Computed values

[CCSD(T)//ωB97X-D3(BJ)] gas-phase dissociation SnCl2(OMe2) → SnCl2 + Me2O (remark: not checked against measurements): bond dissociation energy D_0 = 0.78 eV
[B2GP-PLYP-D3(BJ)//ωB97X-D3(BJ)] gas-phase dissociation TeH(NHtBu) → Te(NHtBu) + H (remark: not checked against measurements): bond dissociation energy D_0 = 2.43 eV
[ωB97M-V//ωB97X-D3(BJ)] Fe(CO)₃(N₂) + CO dissociation channel of the isolated Fe(CO)₄(N₂) molecule (remark: not checked against measurements; the double hybrid and the other functionals disagree): bond dissociation energy D_0 = 1.05 eV